{"formula": "orthorhombic SnHfNiS₃", "sg": "Cmcm", "xc": "r2SCAN+rVV10", "electron occupation of the 3p subshell per sulfur atom": 4.6, "S 3p-band center vs. VBM (occupied states) [eV]": -4.38}
{"formula": "selenate jarosite RbFe₃Se₂O₁₄H₆", "xc": "r2SCAN+U", "shear elastic modulus [GPa]": 36.3, "modulus of elasticity [GPa]": 87.6, "ν": 0.21, "density [g/cc]": 3.71, "bulk modulus [GPa]": 43.3, "universal anisotropy index A^U": 0.84}
{"formula": "rhombohedral Bi₂AcTlO₆", "sg": "R3", "xc": "DFT-r2SCAN", "energy above the convex hull [meV atom⁻¹]": 108, "cohesive energy of the solid [eV per atom]": 4.41, "density [g/cc]": 9.37, "DFT+SOC formation energy [eV per atom]": -1.587}
{"formula": "orthorhombic InZnZr", "sg": "Amm2", "xc": "DFT-r2SCAN", "abs. cross section per particle volume (small sphere in water, 400–700 nm) [μm²/μm³]": 14, "abs. cross section per particle volume (small sphere in water, 700–1350 nm) [μm²/μm³]": 6.4}
{"formula": "orthorhombic ZnRhSr", "sg": "Pnma", "xc": "DFT-r2SCAN", "ε_2 at 0.5 eV excluding the intraband (Drude) term": 41, "ε_2 at 0.75 eV excluding the intraband (Drude) term": 33, "ε_2 at 1 eV excluding the intraband (Drude) term": 26, "ε_2 at 1.25 eV excluding the intraband (Drude) term": 24, "ε_2 at 1.5 eV excluding the intraband (Drude) term": 22, "ε_2 at 2 eV excluding the intraband (Drude) term": 17}
{"formula": "K3Ag3HgBr8", "sg": "R-3m", "xc": "r2SCAN+rVV10", "atomic volume [Å³/atom]": 29.9}
{"formula": "hexagonal ZrBaGe₃O₉", "sg": "P-6c2", "xc": "DFT-r2SCAN", "bulk modulus B [GPa]": 96}
{"formula": "triclinic Tl₃Se₄H₄", "sg": "P-1", "xc": "r2SCAN+rVV10", "abs. cross section per particle volume (small sphere in water, 400–700 nm) [μm²/μm³]": 13, "abs. cross section per particle volume (small sphere in water, 700–1350 nm) [μm²/μm³]": 7.1}
{"formula": "monoclinic Ba₃As₁₄", "sg": "P2₁/c", "xc": "r2SCAN+rVV10", "electron band mass [m0]": 0.98}
{"formula": "KLi3U2Se6", "sg": "C2/m", "xc": "r2SCAN+rVV10", "enthalpy of formation [eV per atom]": -1.45}
{"formula": "Y2Zn5In", "sg": "Cmcm", "xc": "DFT-r2SCAN", "ε_2 at 0.5 eV excluding the intraband (Drude) term": 99, "ε_2 at 0.75 eV excluding the intraband (Drude) term": 51, "ε_2 at 1 eV excluding the intraband (Drude) term": 30, "ε_2 at 1.25 eV excluding the intraband (Drude) term": 28, "ε_2 at 1.5 eV excluding the intraband (Drude) term": 25, "ε_2 at 2 eV excluding the intraband (Drude) term": 15}
{"formula": "monoclinic ThBaRb₂Se₄", "sg": "P2/m", "xc": "r2SCAN+rVV10", "mean atoms-in-molecules (AIM) basin volume for Rb [Å3]": 30.0, "mean atoms-in-molecules (AIM) basin volume for Ba [Å3]": 27.8, "mean atoms-in-molecules (AIM) basin volume for Th [Å3]": 22.9, "mean atoms-in-molecules (AIM) basin volume for Se [Å3]": 42.5}
{"formula": "K2LiGdCl6", "sg": "Fm-3m", "xc": "DFT-HSE06", "calculated direct band gap [eV]": 6.16}
{"formula": "monoclinic Ba₄SeS₃", "sg": "P2/m", "xc": "r2SCAN+rVV10 shifted to the HSE06 gap", "refractive index at 589 nm for light polarized along b": 2.23, "n (E ∥ a, λ = 589 nm)": 2.23, "RI at 589 nm (along c)": 2.36}
{"formula": "monoclinic SnCaBa₂Se₄", "sg": "P2/m", "xc": "DFT-HSE06", "calculated direct band gap [eV]": 2.38, "calculated band gap including spin-orbit coupling [eV]": 2.12, "calculated min. direct gap (incl. SOC) [eV]": 2.34}
{"formula": "triclinic C₆H₆BBrO₂", "sg": "P-1", "xc": "r2SCAN+rVV10", "electron occupation of the 2p subshell per carbon atom": 2.9, "C 2p-band center vs. VBM (occupied states) [eV]": -4.23, "electron occupation of the 1s subshell per hydrogen atom": 0.6, "H 1s-band center vs. VBM (occupied states) [eV]": -5.95, "electron occupation of the 2p subshell per boron atom": 1.3, "B 2p-band center vs. VBM (occupied states) [eV]": -5.19}